Simulation summary

- oxygen vacancy with an added chlorine atom near the interface of monoclinic HfO$_2$(001) deposited on amorphous SiO$_2$, distance to interface 1 = 0.2 Å, in m-HfO$_2$: r²SCAN (remark: one site in one model; the defect moves or rebonds away from this site; includes a wider rearrangement of the stack; its depth differs with its charge; the same calculation in HSE06 missed its lab check) transition level above valence band of monoclinic HfO2 (+1/-1) 3.56 eV